Calculated properties

r²SCAN run on Sc4Pd2CuGa (R-3m), (10-11) surface, ending in half a plane of Cu over Sc finished: work function = 3.29 eV
r²SCAN run on Nb3Si2 (P4/mbm), (110) surface, ending in Si over Nb finished: work function = 4.52 eV
r²SCAN run on La10Si8O3 (P6/mmm), (11-20) surface, ending in 2 La over La2O2 finished: work function = 2.84 eV
r²SCAN run on (111)-oriented LiCo2Ge surface (Fm-3m, #225), terminated by a half-occupied layer of Li, with Co beneath finished: work function = 2.84 eV
r²SCAN run on (100)-oriented YNi4As2 surface (P42/mnm, #136), Ni-terminated, with Ni and As beneath finished: work function = 4.72 eV
r²SCAN run on (10-10)-oriented YAgSi surface (P-62m, #189), terminated by a half-occupied layer of Ag, with YAgSi beneath finished: work function = 3.70 eV
r²SCAN run on (001)-oriented Ca2Ag3Au surface (Cm, #8), Ag-terminated, with CaAu beneath finished: work function = 3.62 eV
r²SCAN run on MnFeAl12 (Amm2), (011) surface, ending in Al over 2 Al, 2 Al, Al and Fe finished: work function = 4.16 eV
r²SCAN run on (0001)-oriented SrCu2Si surface (R-3m, #166), terminated by a half-occupied layer of Sr, with Cu beneath finished: work function = 2.70 eV
r²SCAN run on (001)-oriented SrPtIn6 surface (P4/mmm, #123), terminated by a half-occupied layer of Sr, with In beneath finished: work function = 3.32 eV
r2SCAN+rVV10 run on (100)-oriented La5ZnTe4 surface (I4/m, #87), Te-terminated, with La beneath finished: work function = 2.93 eV
r²SCAN run on (001)-oriented MgPd3Al2 surface (P4/mmm, #123), Mg-terminated, with Pd beneath finished: work function = 3.64 eV